Computed values

With HSE06 on r2SCAN+rVV10 geometries, we obtain for the (100)-oriented 180° domain wall in tetragonal KNbO3 (under -3% biaxial strain in the plane normal to the polar axis) (remark: not checked against measurements) an EDW of 38.7 mJ/m².
Calculations on Er on Al's site in wurtzite AlN (P63mc) with DD-RSH-CAM yield a maximum stable charge state, q_max of 1 e and a lowest stable defect charge state of 0.00 e.
Calculations on the aqueous cleavage of the B-N bond of B(OH)2-NHBH2 (a cluster model of boron nitride) by HF with H3O⁺ (3 further explicit waters, etchant at 1 mol/L, its parts already together, associative path) with r2SCAN-D4/SMD//B3LYP-D4 (remark: this method missed its lab check; the change with temperature is unreliable) yield a log₁₀(k_TST/s⁻¹) per bond (80 °C, [preassociated etchant] = 1 M) of 3.0.
Calculations on the elementary step CH3CH(CH3)NCCHNC(CH3)CH3* → CH3CH(CH3)NCCH* + CH3C(CH3)N* on CoSi(100) with mixed Co/Si termination with harmonic transition-state theory on rev-vdW-DF2 (remark: this method missed its lab check on barriers; the barrier may be too low, as DFT didn't follow the whole path) yield a log₁₀ of the forward rate constant kf (s⁻¹) at 200 °C of -1.3, a log₁₀ of the forward rate constant kf (s⁻¹) at 300 °C of 1.3, a log₁₀ of the forward rate constant kf (s⁻¹) at 400 °C of 3.1, a common logarithm of the rate constant of the back reaction in s⁻¹ per site, at 300 °C and unit coverages of -2.0 and a log10 of the reactive sticking coefficient at 300 °C of 0.0.
With optB88-vdW//r2SCAN+rVV10, we obtain for dicarbonyl(methylcyclopentadienyl)(nitrosyl)molybdenum adsorbed on a full inhibitor layer of (dimethylamino)trimethylsilane (bound by SiMe3(NMe2) → SiC5H14N* + ½ H2; 2.0 per nm²), less one molecule per cell, on bare Mo(110) (1.54 nm² cell) (remark: not checked against measurements; the adsorbed molecule has taken so much charge that it has all but reacted) a molecular adsorption energy (negative if bound) of -6.19 eV.
Calculations on an isolated system of one neutral fluorine atom and one neutral ruthenium atom (lowest-energy state found, with respect to the isolated atoms) with scalar-relativistic PBE0 (remark: not checked against measurements) yield a V(r = 0.5 Å) of 789.9 eV, a V(r = 0.6 Å) of 425.3 eV, a V(r = 0.7 Å) of 233.0 eV, a V(r = 0.8 Å) of 132.9 eV, a V(r = 0.9 Å) of 78.56 eV and a V(r = 1 Å) of 46.87 eV.
Calculations on Cr on W's site in 2H-WS2 (P63/mmc) with hybrid DFT (HSE06) yield a closest chromium–sulfur distance, charge state 0 of 2.32 Å, a Cr off-site displacement, q = 0 of 0.01 Å, a closest chromium–sulfur distance, charge state -1 of 2.31 Å and a Cr off-site displacement, q = -1 of 0.11 Å.
Calculations on the (Va(Al)–F(O)) defect complex in α-Al2O3 (No. 167) (charge -1, spin 1/2, about C1 symmetry, nucleus: Al with 6 O at 1.85 to 1.97 Å, 4.01 Å from the atom with the most spin) with DD-PBE0 on HSE06 geometries yield a ²⁷Al quadrupolar coupling constant of 2.59 MHz and a spin-up minus spin-down electron count in the atom's Voronoi cell of 0.005 electrons.
With r2SCAN + harmonic transition-state theory, we obtain for a dangling bond on a Ga atom back-bonded to two As and one O, near the interface between Al2O3 and GaAs(001) terminated by Ga (0.5 Å into the GaAs from interface 2, the lower cation-terminated (001) face of GaAs against Al2O3, total charge +1, reaction: Ga-H + H on an anion → bare Ga + H2) (remark: one path at one site in one model; only H's modes are counted; no tunnelling; not checked against measurements) a ratio of forward rate constants for H and D, kf(H)/kf(D), at 125 °C of 3.5, a ratio of forward rate constants for H and D, kf(H)/kf(D), at 400 °C of 2.2, a reverse H/D kinetic isotope effect at 125 °C of 2.0 and a reverse H/D kinetic isotope effect at 400 °C of 2.0.
Calculations on the etch step (*N)2(*NH)Si(OH) + H2O(g) → (*N)2Si(OH)2···*NH2 (H2O adding across the Si-N back bond (to *NH), with a neighbouring group of the surface as the proton's relay) on (0001) face of beta-Si3N4 carrying 6.0 OH and 6.0 NH groups per square nanometer (simulation cell of 1.50 nm²) with transition-state theory on RPBE//r2SCAN+rVV10 (remark: r2SCAN+rVV10 missed its lab check on barriers; the surface is metastable, as it has a lower form) yield a log base 10 of the number of barrier crossings per second per open site from the gas at 25 °C and 1 Torr of -31.6, a log base 10 of the number of barrier crossings per second per open site from the gas at 250 °C and 1 Torr of -17.6, a log base 10 of the number of barrier crossings per second per open site from the gas at 600 °C and 1 Torr of -10.1 and a log₁₀[k(25 °C)/s⁻¹] for reaction from the adsorbed complex of -23.9.
With DFT (r2SCAN), we obtain for monoclinic Hf0.5Zr0.5O2, space group P21/c, with Ti substituted on 37.5% of the cation sublattice (0 GPa, Ti12Hf10Zr10O64 quasirandom supercell, single configuration) a mean strain-clamped static permittivity, electronic plus ionic of 25.9, a smallest principal component of the clamped static dielectric tensor of 18.1, a second-largest principal static permittivity at constant strain of 25.0 and a largest principal static dielectric constant at fixed strain of 34.6.
Calculations on dissociative ionization of gas-phase CH2FCHF by electron impact to give C2H3F⁺ + F + 2e⁻ (parent molecule: 1,2-difluoroethyl radical) with r2SCAN-D4//ωB97X-D3(BJ) (remark: not checked against measurements) yield a 0 K thermochemical threshold energy of 12.18 eV.
Calculations on gaseous SiCl(OH) (name: chloro(hydroxo)silicon) with ωB97M-V//ωB97X-D3(BJ) yield a weight of Si-centered 3p orbitals in the relaxed anion's excess-electron orbital of 84 %, a weight of O-centered 2p orbitals in the relaxed anion's excess-electron orbital of 7 %, a weight of Cl-centered 3p orbitals in the relaxed anion's excess-electron orbital of 5 %, a fraction of the excess-electron orbital not spanned by the occupied free-atom shells at the anion equilibrium geometry of 4 % and a root-mean-square radius of the excess electron's orbital at the optimized anion geometry of 2.1 Å.
With ωB97M-V//ωB97X-D3(BJ), we obtain for the gas-phase ion-pair formation e⁻ + GaMe2(CH2Ph) → GaMe2⁺ + CH2Ph⁻ + e⁻ (remark: not checked against measurements) a 0 K thermochemical threshold energy of 7.76 eV.
Calculations on the reaction N2H4* → 2 NH2* on Ir(111) precovered with 1.9 (MeCp) per nm² (in-plane cell area 1.61 nm²) with harmonic transition-state theory on RPBE//rev-vdW-DF2 yield a log₁₀ of the forward rate constant kf (s⁻¹) at 200 °C of 7.6, a log₁₀ of the forward rate constant kf (s⁻¹) at 300 °C of 8.4, a log₁₀ of the forward rate constant kf (s⁻¹) at 400 °C of 8.9 and a common logarithm of the rate constant of the back reaction in s⁻¹ per site, at 300 °C and unit coverages of 1.8.
Calculations on gaseous SiF2(SH)⁺ (singlet, cation of: difluoro(sulfanyl)silicon) with ωB97X-D3(BJ) yield a zero-point energy of 0.457 eV, a lowest harmonic frequency of 205 cm⁻¹ and a max. harmonic vib. freq. of 2678 cm⁻¹.
With RPBE on rescaled r2SCAN geometries, we obtain for a free-standing 2.98 nm thick (0001) film of WC (P-6m2) (21 atomic layers, both faces W-terminated, 300 K, current along [11-20]) (remark: not checked against measurements) a width-normalised ballistic conductance for a chemical potential shift of -0.2 eV of 15.6 G₀/nm, a width-normalised ballistic conductance for a chemical potential shift of -0.1 eV of 14.2 G₀/nm, a width-normalised ballistic conductance for a chemical potential shift of +0.1 eV of 10.4 G₀/nm and a width-normalised ballistic conductance for a chemical potential shift of +0.2 eV of 9.24 G₀/nm.
With HSE06 on r2SCAN geometries, we obtain for an O atom (bonded to 2 In and 1 Zn at 1.97 to 2.07 Å) in reduced-density amorphous InGaZnO4 (ρ = 5.53 g cm⁻³) (pristine structure from quench run 6) (remark: such values missed their lab check; a learned potential made the glass) a ¹⁷O C_Q of 5.07 MHz.
With ωB97M-V/SMD//B3LYP-D4, we obtain for the aqueous cleavage of the Si-N bond of Si(NH2)3-N(SiH3)2 (a cluster model of silicon nitride) by HF with H3O⁺ (3 further explicit waters, etchant at 1 mol/L, its parts already together, associative path) (remark: this method missed its lab check; probably overstates the barrier, as another protonated group would leave first; ωB97M-V's Si-N barriers are far below those from measured etch rates) a largest free energy barrier at 25 °C measured from the reactants or any preceding minimum of 84.7 kJ/mol and a log₁₀(k_TST/s⁻¹) per bond (25 °C, [preassociated etchant] = 1 M) of -2.1.
Calculations on a single N2 molecule on freestanding ML h-BN with one O-substituted nanopore (central N + 3 nearest neighbors removed, 6 edge atoms replaced) with transition-state theory on rev-vdW-DF2 on r2SCAN+rVV10 geometries (remark: not checked against measurements; rough, by a factor of ten or more; no tunnelling) yield a per-pore rate of crossing the membrane barrier as log₁₀(r/s⁻¹), from the free gas at 25 °C and 1 bar of -10.8 and a per-pore rate of crossing the membrane barrier as log₁₀(r/s⁻¹), from the free gas at 400 °C and 1 bar of -2.0.
With HSE06 ΔSCF on r2SCAN geometries, we obtain for a hydroxyl's O at interstitial H (charge -1; with two electrons trapped on metals) in a-InGaZnO (In:Ga:Zn = 4:1:1) (remark: a learned potential made the glass; some sites may ionize in a larger cell; some sites aren't minima in HSE06; some sites include a lasting rearrangement of the glass; most sites are probably less stable than at charge +1) a 1σ of the O 1s CLS (N = 16 sites) of 0.49 eV.
Calculations on InGaZnO4 (R3m) with Si on 11.1% of the In sites (1.4×10²¹ cm⁻³) (crystal with Ga and Zn in separate layers, periodic array of neutral dopants, at the undoped r2SCAN lattice, no spin-orbit coupling) with LAK on r2SCAN geometries (remark: the same calculation in HSE06 missed its lab check) yield a calculated change in Eg with doping (host-like valence edge to host-like conduction edge) of -0.134 eV.
With ωB97M-V//ωB97X-D3(BJ), we obtain for gaseous BeS (name: beryllium monosulfide) (remark: not checked against measurements) a vertical IP of 9.13 eV, an AIE of 8.99 eV, a vertical electron affinity (VEA) of 2.13 eV, an adiabatic electron affinity of 2.20 eV and an anion VDE of 2.26 eV.
Calculations on wurtzite GaN with 41.7% Sc on the cation sublattice, the Sc atoms occupying only every other basal plane (σ = 0, Ga28Sc20N48 cell, uniform +P → layered hexagonal → −P switching) with r2SCAN+rVV10 (remark: not checked against measurements) yield a switching barrier Eb of 152.5 meV per formula unit and an energy of the polarization-reversed state with respect to the starting state, for a fixed dopant arrangement of 0.1 meV per formula unit.
Calculations on an H atom (neighbours In at 1.89 Å (which has 4 O), In at 1.91 Å (5 O); nearest O at 2.33 and 2.35 Å) at an O vacancy holding one H (charge 0; as H on metal; the missing O was bonded to 3 In and 1 Ga; nearest metals Zn at 1.7 Å, Ga at 1.8 Å, In at 2.5 Å, Zn at 2.9 Å and Zn at 3.5 Å) in amorphous In-Ga-Zn oxide (In:Ga:Zn = 3:1:2) with DFT (r2SCAN) (remark: a learned potential made the glass; this form is never the stable one in HSE06) yield an atomic s spin population ρs in the PAW sphere of 0.008 electrons.
With PBEsol on HSE06 geometries, we obtain for Zn(Si) in Si (charge 0, spin 1, about C3v symmetry, nucleus: Zn with 4 Si at 2.34 to 2.45 Å, part of the defect and with the most spin) (remark: the ground state is unsure; sensitive to the k-mesh; rough, as it's sensitive to the k-mesh) a CQ(⁶⁷Zn) of -23.3 MHz.
Calculations on a single Al interstitial in densified amorphous SiO2 (charge state +3, averaged over the lowest-energy site in each cell) with DFT (r2SCAN) (remark: the glass is a bond-switching model) yield a Bader charge on the Al atom of 2.60 e and a total magnetic moment of 0 Bohr magnetons.
With PBEsol (partly with r2SCAN force constants) + T-matrix and Boltzmann transport, we obtain for Mg(Al) in zincblende AlP (No. 216) (-1 charge state, excluding phonon scattering by free carriers) (remark: the same calculation in r2SCAN missed its lab check on dopants that give free carriers; the defect's scattering is probably a little low) a defect concentration for a 10% reduction in lattice thermal conductivity at room temperature of 2.6e+19 cm^-3 and a defect concentration for a 50% reduction in lattice thermal conductivity at room temperature of 4.6e+20 cm^-3.
With transition-state theory on ωB97M-V//r2SCAN+rVV10, we obtain for the reaction O-H* + Hf(OiPr)4 → O-Hf(OiPr)3* + iPrOH (Hf(OiPr)4 = tetraisopropoxohafnium) on amorphous TiO2 with 4.1 OH per nm² (1.46 nm² cell, gas at 10 Pa) (remark: r2SCAN+rVV10 missed its lab check on sticking probabilities; no saddle was found; one patch of a glass that a learned potential made; the path is probably at a poor site) a log10 of the reactive sticking probability at 250 °C of 0.0.
With transition-state theory on optB88-vdW//r2SCAN+rVV10, we obtain for butanethiol adsorbed on clean Co(0001) surface (A = 0.84 nm² per cell) (remark: not checked against measurements) an Ea(molecular desorption, 250 °C) in the Arrhenius rate law of 1.33 eV, a base-10 logarithm of the rate constant for desorption of the intact molecule in s⁻¹ at 150 °C of 2.2, a base-10 logarithm of the rate constant for desorption of the intact molecule in s⁻¹ at 250 °C of 5.2, a base-10 logarithm of the rate constant for desorption of the intact molecule in s⁻¹ at 350 °C of 7.2 and a base-10 logarithm of the rate constant for desorption of the intact molecule in s⁻¹ at 450 °C of 8.7.
Calculations on a Ga atom (neighbours O at 1.84, 1.86 and 1.95 Å; nearest metal Zn at 2.83 Å; 1.81 Å from the defect) with the most spin in its sphere at an O vacancy (charge +1; the missing O was bonded to 1 Ga and 2 Zn; nearest metals Ga at 1.8 Å, Zn at 2.0 Å, Zn at 2.8 Å, Zn at 3.0 Å and Zn at 3.3 Å) in amorphous In-Ga-Zn oxide (In:Ga:Zn = 2:1:1) with HSE06 on r2SCAN geometries (remark: not checked against measurements; a learned potential made the glass; this method's Ga and In couplings were 30 to 70% too small in two measured radicals; the isotropic part lacks core polarization; this form is never the stable one in HSE06) yield an A_iso(⁶⁹Ga) of 2304 MHz, a principal ⁶⁹Ga hyperfine coupling constant of smallest magnitude of 2224 MHz, a principal value of A(⁶⁹Ga) with the second-largest magnitude of 2225 MHz and a ⁶⁹Ga hyperfine coupling Azz (largest-magnitude principal value) of 2463 MHz.
Calculations on zinc blende GaN co-doped with 25% Mg and 25% Hf on the cation sites (0 GPa, Ga24Mg12Hf12N48 quasirandom supercell, single configuration) with DFT (r2SCAN) (remark: not checked against measurements) yield an E − Ewz of 56.5 meV per formula unit.